Computed values

* gaseous OSiMe3, name: trimethylsiloxyl radical: binary-encounter-Bethe (BEB) theory on Hartree-Fock orbitals with an ωB97M-V threshold maximum of the total ionization cross section σ_ion(E) for electron collisions 12.5 Å²
* gaseous CoCl2(NHMe2), name: dichloro(dimethylamine)cobalt: binary-encounter-Bethe (BEB) theory on Hartree-Fock orbitals with an ωB97M-V threshold (remark: not checked against measurements; Hartree-Fock's electronic state may differ from DFT's) maximum of the total ionization cross section σ_ion(E) for electron collisions 16.6 Å², electron energy at which the ionization cross section peaks 78 eV
* gaseous GaCl(NEtMe), name: chloro(ethylmethylamido)gallium: binary-encounter-Bethe (BEB) theory on Hartree-Fock orbitals with an ωB97M-V threshold (remark: not checked against measurements) maximum of the total ionization cross section σ_ion(E) for electron collisions 16.1 Å², electron energy at which the ionization cross section peaks 74 eV
* gaseous Al(OEt)2, name: diethoxoaluminium: binary-encounter-Bethe (BEB) theory on Hartree-Fock orbitals with an ωB97M-V threshold (remark: not checked against measurements) maximum of the total ionization cross section σ_ion(E) for electron collisions 16.3 Å², electron energy at which the ionization cross section peaks 78 eV
* gaseous Al(NH2)2, name: diamidoaluminium: binary-encounter-Bethe (BEB) theory on Hartree-Fock orbitals with an ωB97M-V threshold (remark: not checked against measurements) maximum of the total ionization cross section σ_ion(E) for electron collisions 8.40 Å², electron energy at which the ionization cross section peaks 68 eV
* gaseous AlH2(NCO), name: dihydrido(isocyanato)aluminium: binary-encounter-Bethe (BEB) theory on Hartree-Fock orbitals with an ωB97M-V threshold (remark: not checked against measurements) maximum of the total ionization cross section σ_ion(E) for electron collisions 7.54 Å², electron energy at which the ionization cross section peaks 78 eV
* gaseous Hf(OiPr)3, name: triisopropoxohafnium: binary-encounter-Bethe (BEB) theory on Hartree-Fock orbitals with an ωB97M-V threshold (remark: not checked against measurements; Hartree-Fock's electronic state may differ from DFT's) maximum of the total ionization cross section σ_ion(E) for electron collisions 32.2 Å², electron energy at which the ionization cross section peaks 79 eV
* gaseous GeH2Cl, name: chlorogermyl radical: binary-encounter-Bethe (BEB) theory on Hartree-Fock orbitals with an ωB97M-V threshold maximum of the total ionization cross section σ_ion(E) for electron collisions 7.51 Å²
* gaseous PH2Et, name: ethylphosphine: binary-encounter-Bethe (BEB) theory on Hartree-Fock orbitals with an ωB97M-V threshold (remark: not checked against measurements) maximum of the total ionization cross section σ_ion(E) for electron collisions 9.85 Å², electron energy at which the ionization cross section peaks 68 eV
* gaseous TaClBr2, name: dibromochlorotantalum: binary-encounter-Bethe (BEB) theory on Hartree-Fock orbitals with an ωB97M-V threshold (remark: not checked against measurements; Hartree-Fock's electronic state may differ from DFT's; a ground state's spin is unsure) maximum of the total ionization cross section σ_ion(E) for electron collisions 15.1 Å², electron energy at which the ionization cross section peaks 65 eV
* gaseous Ir(OMe), name: methoxoiridium: binary-encounter-Bethe (BEB) theory on Hartree-Fock orbitals with an ωB97M-V threshold (remark: not checked against measurements; its ionization threshold is unsure; Hartree-Fock's electronic state may differ from DFT's) maximum of the total ionization cross section σ_ion(E) for electron collisions 10.9 Å², electron energy at which the ionization cross section peaks 76 eV
* gaseous TaH5, name: tantalum pentahydride: binary-encounter-Bethe (BEB) theory on Hartree-Fock orbitals with an ωB97M-V threshold (remark: not checked against measurements; Hartree-Fock's electronic state may differ from DFT's) maximum of the total ionization cross section σ_ion(E) for electron collisions 7.42 Å², electron energy at which the ionization cross section peaks 62 eV
* gaseous RuOF4, name: tetrafluorooxoruthenium: binary-encounter-Bethe (BEB) theory on Hartree-Fock orbitals with an ωB97M-V threshold (remark: not checked against measurements; its ionization threshold is unsure; Hartree-Fock's electronic state may differ from DFT's) maximum of the total ionization cross section σ_ion(E) for electron collisions 8.31 Å², electron energy at which the ionization cross section peaks 124 eV
* gaseous Mo(C2H4)(CO)4, name: tetracarbonyl(ethylene)molybdenum: binary-encounter-Bethe (BEB) theory on Hartree-Fock orbitals with an ωB97M-V threshold (remark: not checked against measurements; Hartree-Fock's electronic state may differ from DFT's) maximum of the total ionization cross section σ_ion(E) for electron collisions 20.5 Å², electron energy at which the ionization cross section peaks 85 eV
* gaseous SnCl4(PH3), name: tetrachloro(phosphine)tin: binary-encounter-Bethe (BEB) theory on Hartree-Fock orbitals with an ωB97M-V threshold (remark: not checked against measurements) maximum of the total ionization cross section σ_ion(E) for electron collisions 19.6 Å², electron energy at which the ionization cross section peaks 68 eV
* gaseous Nb(O)H2, name: dihydridooxoniobium: binary-encounter-Bethe (BEB) theory on Hartree-Fock orbitals with an ωB97M-V threshold (remark: not checked against measurements; Hartree-Fock's electronic state may differ from DFT's) maximum of the total ionization cross section σ_ion(E) for electron collisions 6.97 Å², electron energy at which the ionization cross section peaks 74 eV
* gaseous Se(NMe2), name: (dimethylamido)selenium: binary-encounter-Bethe (BEB) theory on Hartree-Fock orbitals with an ωB97M-V threshold (remark: not checked against measurements) maximum of the total ionization cross section σ_ion(E) for electron collisions 11.9 Å², electron energy at which the ionization cross section peaks 68 eV
* gaseous AgH, name: silver monohydride: binary-encounter-Bethe (BEB) theory on Hartree-Fock orbitals with an ωB97M-V threshold (remark: not checked against measurements; Hartree-Fock's electronic state may differ from DFT's) maximum of the total ionization cross section σ_ion(E) for electron collisions 5.57 Å², electron energy at which the ionization cross section peaks 79 eV
* gaseous WHCl2, name: dichlorohydridotungsten: binary-encounter-Bethe (BEB) theory on Hartree-Fock orbitals with an ωB97M-V threshold (remark: not checked against measurements; Hartree-Fock's electronic state may differ from DFT's) maximum of the total ionization cross section σ_ion(E) for electron collisions 11.2 Å², electron energy at which the ionization cross section peaks 70 eV
* gaseous nPrCHO, name: butanal: binary-encounter-Bethe (BEB) theory on Hartree-Fock orbitals with an ωB97M-V threshold maximum of the total ionization cross section σ_ion(E) for electron collisions 11.1 Å²
* gaseous GeMe3(Me-amd), name: (N,N'-dimethylacetamidinato)trimethylgermane: binary-encounter-Bethe (BEB) theory on Hartree-Fock orbitals with an ωB97M-V threshold (remark: not checked against measurements) maximum of the total ionization cross section σ_ion(E) for electron collisions 26.4 Å², electron energy at which the ionization cross section peaks 74 eV
* gaseous ZrCp, name: (cyclopentadienyl)zirconium: binary-encounter-Bethe (BEB) theory on Hartree-Fock orbitals with an ωB97M-V threshold (remark: not checked against measurements; Hartree-Fock's electronic state may differ from DFT's; a ground state's spin is unsure) maximum of the total ionization cross section σ_ion(E) for electron collisions 17.6 Å², electron energy at which the ionization cross section peaks 62 eV
* gaseous SiHClBr, name: bromochlorosilyl radical: binary-encounter-Bethe (BEB) theory on Hartree-Fock orbitals with an ωB97M-V threshold (remark: not checked against measurements) maximum of the total ionization cross section σ_ion(E) for electron collisions 10.4 Å², electron energy at which the ionization cross section peaks 64 eV
* gaseous Hf(NMe2)3(OEt), name: tris(dimethylamido)(ethoxo)hafnium: binary-encounter-Bethe (BEB) theory on Hartree-Fock orbitals with an ωB97M-V threshold (remark: not checked against measurements; Hartree-Fock's electronic state may differ from DFT's) maximum of the total ionization cross section σ_ion(E) for electron collisions 34.1 Å², electron energy at which the ionization cross section peaks 78 eV